Task: estimate the HSE12s result for ZrPdGeSi (space group Pmn21).
Answer: V/N 16.4 Å³ per atom

Task: estimate the hybrid DFT (HSE06) result for Ag2AuAsSe4 (space group I-4).
Answer: V/N 26.2 Å³ per atom